| formula | space group | case | functional | remark | result |
|---|---|---|---|---|---|
| TiAuZn4 | P6/mmm, hexagonal | - | r²SCAN | - | resistivity times mean free path, ρλ (along c) 8.588 10⁻¹⁶ Ω m² |
| PdCuGa2 | P4/mmm, tetragonal | on the lattice of PdCuAl2 | GGA-PBEsol | - | resistivity times mean free path, ρλ (along c) 11.72 10⁻¹⁶ Ω m² |
| CaLaAg2As2 | P-3m1, trigonal | on the lattice of CaLaPd2As2 | GGA-PBEsol | - | resistivity times mean free path, ρλ (along c) 45.30 10⁻¹⁶ Ω m² |
| Sr2AuAl | R3m, rhombohedral | on the lattice of Sr2PdAl | GGA-PBEsol | - | resistivity times mean free path, ρλ (along c) 20.98 10⁻¹⁶ Ω m² |
| La3ZnCd2 | P4/mmm, tetragonal | on the lattice of La3ZnIn2 | r²SCAN | - | resistivity times mean free path, ρλ (along c) 17.01 10⁻¹⁶ Ω m² |
| CV2 | P-3m1, trigonal | - | GGA-PBEsol | - | resistivity times mean free path, ρλ (along c) 21.86 10⁻¹⁶ Ω m² |
| ScAl2Si2 | P-3m1 | - | r²SCAN | - | resistivity times mean free path, ρλ (along c) 131.4 10⁻¹⁶ Ω m² |
| Sc2InAlC | P4/mmm, tetragonal | - | r²SCAN | - | resistivity times mean free path, ρλ (along c) 49.71 10⁻¹⁶ Ω m² |
| ZnCu5 | P4/mmm, tetragonal | - | r²SCAN | - | resistivity times mean free path, ρλ (along c) 8.377 10⁻¹⁶ Ω m² |
| ScAlSi | I41md | - | r²SCAN | - | resistivity times mean free path, ρλ (along c) 61.00 10⁻¹⁶ Ω m² |
| Ba2SrSc | P4mm, tetragonal | - | GGA-PBEsol | doubtful: two programs disagree under PBEsol | resistivity times mean free path, ρλ (along c) 27.99 10⁻¹⁶ Ω m² |
| Ba3In2Zn | P4/mmm, tetragonal | - | GGA-PBEsol | - | resistivity times mean free path, ρλ (along c) 20.84 10⁻¹⁶ Ω m²; Poisson's ratio (Hill average) 0.264; longitudinal speed of sound in a polycrystal 2.777 km/s; transverse speed of sound in a polycrystal 1.573 km/s; elastic Debye temperature 159.5 K |